DFT results

* 4H-silicon carbide (space group #186), Cd(Si) defect, 4H polytype, charge -1, spin 1/2, on the hexagonal site of Si, about C1 symmetry, nucleus: Cd with 4 C at 2.13 to 2.22 Å, part of the defect, 2.22 Å from the atom with the most spin: HSE06 (remark: the isotropic part lacks core polarization) isotropic hyperfine parameter a(¹¹¹Cd) 285 MHz, b(¹¹¹Cd) [A∥ = a + 2b] -77.8 MHz